Calculated properties

Task: estimate the PBEsol result for the (010) Nb2CN surface in Pmmn (8.8 Å film).
Answer: surface energy γ 1.57 J/m2

Q: What does PBEsol give for Pb substituting for Fe in Fe2O3 in R-3c (1 in 16)?
A: The near-Fermi-level density of states (DOS, window half-width ≈ 0.4 eV) is 0.750 states/eV per atom, the spin polarization near the Fermi level is -52.48 %, the cell spin magnetic moment is 25.99 μ_B and the highest spin moment of any atom is 3.264 μ_B.

Q: What does PBE give for a (100)-oriented film of ordered Mg0.75Zn0.25O (about 8 Å thick, with Cd for the outermost Mg)?
A: The mean nearest-neighbour distance is 2.122 Å, the z_max − z_min of the atomic positions is 8.755 Å and the first-neighbor distance from a substitutional site to the film's host atoms is 2.191 Å.

Q: What does MACE-MPA-0 (machine-learned potential) give for the (0001) dhcp silver surface (4.7 Å film)?
A: The surface energy γ is 0.69 J/m2.
Experimentally, Ag (Fm-3m) has a mean surface energy of 1.1 J/m².

Task: estimate the PBEsol result for the (11-20) surface of YScIn2N4 in R-3m (6.7 Å film).
Answer: surface energy γ 1.96 J/m2

Q: What does vdW-DF-C09 give for a cadmium-on-indium substitution in ordered In0.5Al1.5O3 in R3 (1 in 4) (remark: doubtful)?
A: The cell spin magnetic moment is 0.000 μ_B and the highest spin moment of any atom is 0.000 μ_B.

Task: estimate the PET-MAD-S 1.6 (machine-learned potential) result for the (11-20) surface of Si3C in R3m (9.9 Å film).
Answer: surface energy γ 0.93 J/m2

Q: What does LDA (VWN) give for a sheet of As2Se3 in R-3m (3 layers)?
A: The theoretical direct gap Eg,dir is 0.362 eV.
In experiments on bulk As2Se3 (phase not stated), the smallest direct gap is 2.2 eV (single crystal, optical absorption and photoconduction).